Crystal; Symmetry; Method; Result
Sr6ScCr(BO3)6; R-3; HSE; calculated minimum direct band gap 5.44 eV
Fr2LiYBr6; Fm-3m; r2SCAN+rVV10; "calculated minimum direct band gap 4.55 eV; calculated band gap with SOC 4.44 eV; calculated spin-orbit-corrected direct band-gap energy 4.44 eV"
Re2O5(SO4)2; Pba2; HSE; "calculated minimum direct band gap 3.99 eV; calculated band gap with SOC 3.82 eV; calculated spin-orbit-corrected direct band-gap energy 3.84 eV"
KCuPdS5; P2_1/m; HSE; "calculated minimum direct band gap 2.07 eV; calculated band gap with SOC 1.97 eV"